Simulation summary

Within r²SCAN+rVV10, Ba6Te5 (space group C2/m) is found to have a barium 5p occupation number per atom of 6.0, a barycentre of the filled part of the Ba 5p band referenced to the Fermi energy of -14.86 eV, a tellurium 5s occupation number per atom of 1.9, a barycentre of the filled part of the Te 5s band referenced to the Fermi energy of -11.63 eV, a tellurium 5p occupation number per atom of 5.4 and a barycentre of the filled part of the Te 5p band referenced to the Fermi energy of -3.34 eV.
Within DFT-r2SCAN, GaYZr (space group I4/mmm) is found to have a density ρ of 5.82 g/cm³.